Simulation summary

formula, functional, remark, adsorption energy relative to the free atom (negative = bound) [eV]
a single In adatom on Rh(111), r2SCAN+rVV10, this method missed its lab check on metal adatoms; the slab's magnetism may be an artefact, -3.727